[LDA] ScCu2NiB [P4/mmm]: volume = 11.9 Å³ per atom